First-principles data

According to GGA-PBEsol, a tin-on-germanium substitution (SnGe) in SrAuCuGe2 (space group I-4m2, tetragonal) (1 in 10) has a substitutional energy of 0.06 eV.